Calculated properties

formula & system & method & remark & segregation energy from its most stable form, off the lattice sites beside an empty Co site, in bulk CoSi2 (negative if bound) [eV] \\
\hline
substitutional Ta on the Co site at the coincidence-site interface of Si-terminated CoSi$_2$(111) and N-terminated WC-structured TaN(0001) & substituting for Co 0.5 Å from the interface plane, one solute atom per 0.86 nm², matched at 7:12 surface cells, rotated by 10.9°, TaN strained by -2.2% and -2.2% & r²SCAN & not checked against measurements; an idealized interface, with no sites tried inside the TaN; may depend strongly on the coverage; a lower structure may exist; the clean interface may be only metastable & -3.14 \\